Calculated properties

| crystal | space group | functional | remark | mixing energy relative to Pb2Sn2SSe3 and Pb2Sn2STe3 in the R-3m structure [meV atom⁻¹] |
|---|---|---|---|---|
| Pb4Sn4S2TeSe5 | Pm | PBE0 | doubtful: it includes the strain energy of another functional's geometry | -8.951 |